First-principles data

Formula; Case; Theory; Remark; Result
a 6-atom Ni cluster on hydroxylated α-Al2O3(0001), with 15.3 bridging OH per nm²; lowest flat-lying form; r²SCAN+rVV10; the flat form isn't level; "shortest Ni-Ni distance within the cluster 2.24 Å; shortest distance to a surface O atom 1.99 Å; net Bader charge on the cluster 0.06 e; net Hirshfeld spin moment on the cluster 6.0 μB; adhesion energy against the free cluster frozen in this shape (positive if bound) 3.84 eV"
Ni_6 on O-terminated TiN(111), O filling every site of the next N layer; minimum-energy piled-up or vertical arrangement; r²SCAN+rVV10; an idealized termination; "shortest Ni-Ni distance within the cluster 2.22 Å; shortest distance to a surface O atom 1.88 Å; net Bader charge on the cluster 1.62 e; net Hirshfeld spin moment on the cluster 5.7 μB; adhesion energy against the free cluster frozen in this shape (positive if bound) 5.75 eV"
a 2-atom Ni cluster on bare WC(0001), ending in W; lowest flat-lying form; r²SCAN+rVV10; -; "shortest Ni-Ni distance within the cluster 2.72 Å; shortest distance to a surface W atom 2.40 Å; net Bader charge on the cluster -0.77 e; net Hirshfeld spin moment on the cluster 0.0 μB; adhesion energy against the free cluster frozen in this shape (positive if bound) 7.78 eV"
Ni_2 cluster on 1L-WS2; most favorable lying-down configuration; r²SCAN+rVV10; -; "shortest Ni-Ni distance within the cluster 3.11 Å; shortest distance to a surface S atom 2.07 Å; net Bader charge on the cluster 0.71 e; net Hirshfeld spin moment on the cluster 0.0 μB; adhesion energy against the free cluster frozen in this shape (positive if bound) 5.13 eV"